First-principles data

crystal  symmetry  method  nearest-neighbour spacing d(Cr–Cr) [Å]  nearest-neighbour spacing d(Mo–Mo) [Å]
Mo$_3$Cr$_5$  No. 65  DFT-r2SCAN  2.58  2.65